Relaxed structures from a DFT study of F on S's site next to N on S's site in MoS2 (P63/mmc); 2H polytype, at the measured lattice

They can include metastable forms, forms that only their symmetry keeps from distorting, and reference structures, such as a clean host or a free molecule. Many lattices were held, and may come from another functional. Learned potentials proposed many of the starting structures, and made any amorphous part.

A supercell with the defect (1 F, 24 Mo, 1 N and 46 S atoms), relaxed in r2SCAN:
72
Lattice="0 10.9777 0 9.507 -5.4889 0 -3.169 0 -12.324" pbc="T T T"
S 3.173 -1.833 -10.797
S 6.33 -1.833 -10.801
S -1.586 0.91 -10.798
S 1.587 0.908 -10.799
S 4.752 0.903 -10.798
S 0 3.653 -10.801
S 3.17 3.653 -10.797
S 6.337 3.654 -10.797
S -1.588 6.398 -10.804
S 1.584 6.399 -10.799
S 4.752 6.4 -10.798
S 0 9.143 -10.798
Mo -1.587 4.567 -9.251
Mo 6.337 -3.662 -9.246
Mo 1.584 -0.921 -9.244
Mo 4.753 -0.921 -9.238
Mo -0.001 1.824 -9.246
Mo 3.17 1.823 -9.244
Mo 6.336 1.822 -9.246
Mo 1.582 4.567 -9.246
Mo 4.752 4.569 -9.244
Mo -0.003 7.311 -9.247
Mo 3.167 7.314 -9.244
Mo -1.586 10.058 -9.245
S 3.167 -1.836 -7.688
S 6.343 -1.834 -7.689
S -1.585 0.911 -7.692
S 1.584 0.91 -7.692
S 4.755 0.91 -7.689
S -0.005 3.655 -7.693
S 3.168 3.654 -7.691
S 6.338 3.652 -7.691
S -1.585 6.393 -7.694
S 1.581 6.397 -7.692
S 4.753 6.399 -7.691
S -0.002 9.14 -7.692
S 6.346 -3.612 -4.627
S 1.587 -0.909 -4.638
S 4.795 -0.926 -4.627
S 3.199 1.819 -4.631
S 6.375 1.807 -4.628
S -0.002 1.877 -4.626
S 1.549 4.563 -4.627
S 4.758 4.58 -4.638
S 7.926 4.603 -4.63
S -0.03 7.296 -4.629
S 3.145 7.308 -4.631
F 7.924 -0.911 -4.548
Mo 7.926 -4.539 -3.074
Mo 3.169 -1.835 -3.085
Mo 6.422 -1.778 -3.089
Mo 7.926 0.822 -3.09
Mo 1.598 0.924 -3.083
Mo 4.788 0.902 -3.072
Mo -0.078 3.712 -3.088
Mo 3.177 3.654 -3.085
Mo 6.349 3.668 -3.086
Mo 1.557 6.39 -3.072
Mo 4.747 6.412 -3.084
Mo -0.003 9.157 -3.086
N 7.925 -0.912 -2.147
S 6.34 -3.589 -1.534
S 1.588 -0.911 -1.526
S 4.81 -0.947 -1.534
S 3.189 1.826 -1.531
S 6.399 1.802 -1.532
S 0.004 1.9 -1.533
S 1.535 4.541 -1.533
S 4.757 4.578 -1.526
S 7.926 4.597 -1.531
S -0.055 7.291 -1.532
S 3.156 7.314 -1.531

A supercell with the defect (1 F, 24 Mo, 1 N and 46 S atoms), relaxed in HSE06:
72
Lattice="0 10.9777 0 9.507 -5.4889 0 -3.169 0 -12.324" pbc="T T T"
S 3.172 -1.835 -10.781
S 6.331 -1.834 -10.784
S -1.586 0.909 -10.782
S 1.586 0.907 -10.782
S 4.752 0.902 -10.781
S -0.001 3.652 -10.785
S 3.169 3.652 -10.781
S 6.336 3.653 -10.781
S -1.588 6.397 -10.786
S 1.584 6.397 -10.782
S 4.752 6.399 -10.782
S -0.001 9.142 -10.782
Mo 6.336 -3.664 -9.245
Mo 1.584 -0.922 -9.244
Mo 4.753 -0.922 -9.239
Mo -0.001 1.823 -9.246
Mo 3.169 1.822 -9.244
Mo 6.336 1.821 -9.246
Mo -1.588 4.566 -9.25
Mo 1.582 4.566 -9.245
Mo 4.752 4.568 -9.244
Mo -0.004 7.31 -9.247
Mo 3.166 7.313 -9.244
Mo -1.586 10.057 -9.245
S 3.167 -1.838 -7.705
S 6.342 -1.836 -7.706
S -1.585 0.91 -7.708
S 1.583 0.908 -7.708
S 4.755 0.908 -7.705
S -0.005 3.654 -7.709
S 3.168 3.652 -7.708
S 6.338 3.651 -7.708
S -1.586 6.393 -7.71
S 1.58 6.395 -7.708
S 4.753 6.398 -7.708
S -0.002 9.139 -7.708
S 6.345 -3.614 -4.61
S 1.588 -0.907 -4.62
S 4.792 -0.925 -4.61
S 3.201 1.82 -4.614
S 6.374 1.812 -4.612
S 0 1.875 -4.609
S 1.553 4.564 -4.61
S 4.758 4.581 -4.62
S 7.926 4.606 -4.613
S -0.028 7.301 -4.612
S 3.144 7.308 -4.614
F 7.924 -0.909 -4.546
Mo 7.927 -4.537 -3.073
Mo 3.169 -1.837 -3.084
Mo 6.424 -1.776 -3.093
Mo 7.927 0.821 -3.094
Mo 1.601 0.925 -3.082
Mo 4.789 0.902 -3.071
Mo -0.079 3.714 -3.092
Mo 3.177 3.653 -3.084
Mo 6.351 3.671 -3.084
Mo 1.556 6.39 -3.071
Mo 4.745 6.414 -3.082
Mo -0.004 9.16 -3.084
N 7.926 -0.91 -2.167
S 6.338 -3.584 -1.55
S 4.812 -0.95 -1.551
S 1.533 4.539 -1.55
S 1.588 -0.909 -1.541
S 3.192 1.826 -1.545
S 6.403 1.804 -1.549
S 0.007 1.904 -1.55
S 4.757 4.58 -1.542
S 7.926 4.6 -1.545
S -0.058 7.293 -1.549
S 3.154 7.314 -1.545

A supercell with the defect (1 F, 24 Mo, 1 N and 46 S atoms), relaxed in PBEsol:
72
Lattice="0 10.9777 0 9.507 -5.4889 0 -3.169 0 -12.324" pbc="T T T"
S 3.17 -1.838 -10.792
S 6.33 -1.838 -10.797
S -1.587 0.905 -10.796
S 1.587 0.903 -10.796
S 4.751 0.901 -10.793
S -0.001 3.649 -10.8
S 3.169 3.649 -10.795
S 6.336 3.651 -10.795
S -1.589 6.394 -10.802
S 1.584 6.395 -10.796
S 4.75 6.396 -10.795
S -0.001 9.14 -10.796
Mo -1.588 4.563 -9.252
Mo 6.335 -3.667 -9.246
Mo 1.583 -0.925 -9.244
Mo 4.751 -0.925 -9.239
Mo -0.002 1.82 -9.248
Mo 3.168 1.819 -9.244
Mo 6.335 1.819 -9.247
Mo 1.581 4.563 -9.247
Mo 4.751 4.565 -9.244
Mo -0.005 7.308 -9.249
Mo 3.165 7.309 -9.243
Mo -1.587 10.054 -9.245
S 3.166 -1.84 -7.691
S 6.341 -1.839 -7.695
S -1.586 0.907 -7.696
S 1.582 0.906 -7.695
S 4.755 0.906 -7.692
S 6.337 3.648 -7.695
S -0.004 3.65 -7.7
S 3.167 3.65 -7.695
S -1.586 6.391 -7.7
S 1.578 6.392 -7.696
S 4.752 6.395 -7.695
S -0.003 9.136 -7.696
S 6.344 -3.613 -4.621
S 1.588 -0.904 -4.634
S 4.79 -0.922 -4.621
F 7.925 -0.907 -4.552
S 3.201 1.823 -4.626
S 6.373 1.817 -4.623
S 0.003 1.876 -4.62
S 1.556 4.567 -4.621
S 4.759 4.584 -4.635
S 7.927 4.609 -4.626
S -0.026 7.305 -4.623
S 3.145 7.311 -4.626
Mo 7.928 -4.537 -3.072
Mo 3.168 -1.831 -3.084
Mo 6.422 -1.775 -3.089
Mo 7.928 0.828 -3.091
Mo 1.601 0.926 -3.081
Mo 4.788 0.907 -3.069
Mo -0.075 3.715 -3.089
Mo 3.18 3.658 -3.084
Mo 6.35 3.674 -3.084
Mo 1.56 6.395 -3.068
Mo 4.747 6.414 -3.082
Mo -0.001 9.163 -3.084
N 7.926 -0.907 -2.158
S 6.337 -3.587 -1.538
S 1.589 -0.907 -1.527
S 4.807 -0.946 -1.538
S 3.19 1.831 -1.532
S 6.401 1.811 -1.537
S 0.009 1.902 -1.537
S 1.54 4.542 -1.537
S 4.758 4.582 -1.527
S 7.927 4.6 -1.532
S -0.054 7.3 -1.537
S 3.158 7.319 -1.532

A supercell with the defect (1 F, 24 Mo, 1 N and 46 S atoms), relaxed in RPBE:
72
Lattice="0 10.9777 0 9.507 -5.4889 0 -3.169 0 -12.324" pbc="T T T"
S 3.173 -1.837 -10.812
S 6.33 -1.837 -10.815
S -1.586 0.906 -10.811
S 1.586 0.904 -10.812
S 4.752 0.898 -10.813
S -0.001 3.649 -10.814
S 3.169 3.649 -10.81
S 6.337 3.65 -10.81
S -1.588 6.393 -10.816
S 1.583 6.394 -10.811
S 4.752 6.396 -10.812
S -0.001 9.139 -10.811
Mo -1.588 4.563 -9.25
Mo 6.336 -3.667 -9.246
Mo 1.584 -0.926 -9.245
Mo 4.753 -0.926 -9.24
Mo -0.001 1.82 -9.246
Mo 3.17 1.818 -9.245
Mo 6.336 1.817 -9.247
Mo 1.581 4.563 -9.246
Mo 4.752 4.564 -9.244
Mo -0.004 7.307 -9.247
Mo 3.166 7.31 -9.245
Mo -1.586 10.053 -9.245
S 3.167 -1.84 -7.677
S 6.342 -1.839 -7.677
S -1.585 0.907 -7.68
S 1.584 0.905 -7.68
S 4.755 0.905 -7.677
S 3.168 3.649 -7.679
S 6.338 3.648 -7.679
S -0.005 3.651 -7.68
S -1.586 6.388 -7.68
S 1.58 6.392 -7.68
S 4.753 6.395 -7.679
S -0.002 9.136 -7.68
S 6.343 -3.613 -4.637
S 1.587 -0.904 -4.649
S 4.789 -0.922 -4.638
F 7.925 -0.906 -4.591
S 3.199 1.824 -4.641
S 6.372 1.817 -4.64
S 0.002 1.876 -4.637
S 1.556 4.567 -4.638
S 4.758 4.585 -4.649
S 7.926 4.607 -4.641
S -0.026 7.306 -4.64
S 3.146 7.312 -4.641
Mo 7.927 -4.536 -3.073
Mo 3.168 -1.83 -3.083
Mo 6.415 -1.777 -3.09
Mo 7.927 0.835 -3.091
Mo 1.599 0.927 -3.08
Mo 4.787 0.908 -3.07
Mo -0.07 3.712 -3.089
Mo 3.179 3.66 -3.083
Mo 6.348 3.674 -3.083
Mo 1.559 6.396 -3.07
Mo 4.747 6.415 -3.081
Mo -0.001 9.163 -3.083
N 7.926 -0.907 -2.145
S 6.339 -3.586 -1.521
S 1.588 -0.907 -1.51
S 4.808 -0.943 -1.52
S 3.189 1.831 -1.516
S 6.399 1.809 -1.519
S 0.006 1.903 -1.52
S 1.538 4.545 -1.52
S 4.758 4.582 -1.51
S 7.926 4.601 -1.516
S -0.053 7.298 -1.519
S 3.157 7.319 -1.516
